Calculated properties

- Ca<sub>4</sub>Zn<sub>3</sub>F<sub>14</sub> (space group No. 189): r2SCAN meta-GGA electron DOS effective mass 0.58 mₑ, conduction band effective density of states N<sub>c</sub> at 300 K 1.1e+19 per cm³, ΔE to next CB 2.33 eV, effective mass of holes 8.8 mₑ, DOS effective mass m*<sub>DOS</sub> (holes) 16 mₑ, effective DOS N<sub>v</sub> (T = 300 K) 1.6e+21 per cm³